DFT results

wurtzite GaN (space group P6₃mc), (Fe_Ga + Beᵢ) complex, charge state +1, Cs symmetry by PBEsol at r2SCAN's lattice -> mean Be–N distance (defect Be to 2 N neighbours) 1.650 Å
beta-Ga₂O₃ (space group C2/m), (Li_Ga + V_O) complex, charge +1, spin 1/2, on the Ga site with 4 O at a mean 1.84 Å and the O site with 3 Ga at a mean 1.91 Å, about C1 symmetry, nucleus: O with 1 Li at 1.87 Å and 2 Ga at 1.89 to 2.03 Å, with the most spin by HSE06 -> PAW-sphere p spin population of the atom 0.668 electrons
HfZrO4 (space group Pc), N on O's site next to Y on Hf's site, polar orthorhombic phase, Hf and Zr in alternate (001) planes, charge +3, at a 3-fold site of O, C1 symmetry by r2SCAN -> mean N–O distance (defect N to 2 O neighbours) 1.349 Å, total spin magnetic moment 1 μ_B
Pt (space group Fm-3m), Ag on Pt's site next to a vacancy of Pt, in the lowest form on its migration path by RPBE (remark: a rival form or path lies close; the same calculation in PBEsol missed its lab check) -> defect relaxation volume -4.9 Å^3